First-principles data

Formula & Space group & Functional & Result \\
\hline
LiNi2F5 & Cmcm, orthorhombic & DFT (r2SCAN) & area-weighted mean surface energy from the Wulff construction 0.529 J/m²; relative area of the most exposed facet family in the Wulff construction 49 %; Wulff shape flatness 1.32; elongation ratio of the Wulff shape 1.09; Wulff shape sphericity Ψ 0.87; formation energy of a 5 nm nanoparticle -2.368 eV atom⁻¹ \\
Fe8Ga & R-3, rhombohedral & DFT (r2SCAN) & area-weighted mean surface energy from the Wulff construction 2.377 J/m²; Wulff shape flatness 1; elongation ratio of the Wulff shape 1.01; Wulff shape sphericity Ψ 0.97; formation energy of a 5 nm nanoparticle 0.155 eV atom⁻¹ \\
LaSnBi & P4/nmm, tetragonal & r2SCAN+rVV10 & area-weighted mean surface energy from the Wulff construction 0.65 J/m²; Wulff shape flatness 1.09; elongation ratio of the Wulff shape 1; formation energy of a 5 nm nanoparticle -0.576 eV atom⁻¹ \\
VFe14Al & Pm-3m, cubic & DFT (r2SCAN) & area-weighted mean surface energy from the Wulff construction 2.491 J/m²; Wulff shape flatness 1; elongation ratio of the Wulff shape 1; Wulff shape sphericity Ψ 0.97; formation energy of a 5 nm nanoparticle 0.156 eV atom⁻¹ \\